Simulation summary

O diffusion along the Σ5(210)[001] symmetric tilt GB in bcc Mo
functional: r2SCAN
remark: this method missed its lab check
E_segr vs the solute in its ground-state site in bulk Mo (<0 = bound): -2.66 eV